Calculations on delta-NbNi3 (-3% strain along the [100] axis, no transverse cell relaxation) with GGA-PBEsol yield a density of electronic states g(E) within roughly 0.2 eV on either side of the Fermi level of 0.631 states/eV per atom, a strain energy of 14.20 meV atom⁻¹ and a longitudinal stress in uniaxial tension (+) or compression (−) of -13.13 GPa.
Calculations on Pb3CdBi (P2_1/m) with HSE06 hybrid DFT yield a density of electronic states g(E) within roughly 0.2 eV on either side of the Fermi level of 0.404 states/eV per atom, a shear modulus (VRH average) of 7.61 GPa, a VRH Young's modulus of 21.07 GPa, a Poisson's ratio (Hill) of 0.385, a speed of sound (longitudinal, polycrystalline) of 1.980 km s⁻¹ and a polycrystalline transverse sound velocity of 0.858 km s⁻¹.
With GGA-PBEsol, we obtain for epsilon-Ti2N a density of electronic states g(E) within roughly 0.2 eV on either side of the Fermi level of 0.483 states/eV per atom, a shear modulus (VRH average) of 128.2 GPa, a VRH Young's modulus of 321.9 GPa, an elastic stiffness constant C11 of 324.6 GPa, an elastic stiffness constant C12 of 206.2 GPa and an elastic stiffness constant C13 of 113.8 GPa.
With HSE06 hybrid DFT, we obtain for Mg2NiAl (P63/mmc) (+1.5% uniaxial strain along [1-100]) a density of electronic states g(E) within roughly 0.2 eV on either side of the Fermi level of 0.263 states/eV per atom, a strain energy of 0.832 meV atom⁻¹ and a longitudinal stress in uniaxial tension (+) or compression (−) of 1.357 GPa.
With BLYP, we obtain for Sc5Ni (C2/m) (at 4 GPa) a density of electronic states g(E) within roughly 0.2 eV on either side of the Fermi level of 1.300 states/eV per atom.
Calculations on Ag8Ge (I4/mmm) with DFT-LDA yield a density of electronic states g(E) within roughly 0.2 eV on either side of the Fermi level of 0.236 states/eV per atom.
Calculations on Ti2CrN (P6_3/mmc) with GGA-PBEsol yield a density of electronic states g(E) within roughly 0.2 eV on either side of the Fermi level of 0.798 states/eV per atom, a spin polarization near EF of -23.74 % and a largest on-site spin moment of 1.687 μ_B.
Calculations on Mo5Pt3Ni2 (Cm) (at 10 GPa) with GGA-PBEsol yield a density of electronic states g(E) within roughly 0.2 eV on either side of the Fermi level of 0.811 states/eV per atom.
With GGA-PBEsol, we obtain for Cr7Pb (I4/mmm) (remark: doubtful) a density of electronic states g(E) within roughly 0.2 eV on either side of the Fermi level of 0.473 states/eV per atom, a spin polarization near EF of -54.39 %, a shear modulus (VRH average) of 96.83 GPa, a VRH Young's modulus of 242.6 GPa, an elastic stiffness constant C11 of 278.9 GPa and an elastic stiffness constant C12 of 114.7 GPa.
With PBEsol+SOC, we obtain for MnPd (P4/mmm) (+1% biaxial strain in the (001) plane) (remark: not the ground state; doubtful: the k-mesh, or the interpolation on it, may be too coarse) a density of electronic states g(E) within roughly 0.2 eV on either side of the Fermi level of 0.509 states/eV per atom.
With GGA-PBEsol, we obtain for Ta5W4Mo (P4/mmm) (+3% uniaxial strain along [110], other dimensions held) a density of electronic states g(E) within roughly 0.2 eV on either side of the Fermi level of 0.684 states/eV per atom, a strain energy of 16.03 meV atom⁻¹ and a longitudinal stress in uniaxial tension (+) or compression (−) of 10.10 GPa.
With HSE06 hybrid DFT, we obtain for Lu3O (P6_3/mcm) (-0.8% isotropic strain within the (10-10) plane) a density of electronic states g(E) within roughly 0.2 eV on either side of the Fermi level of 0.644 states/eV per atom, a strain energy of 1.207 meV atom⁻¹ and an avg. in-plane stress (+ = tension) of -1.106 GPa.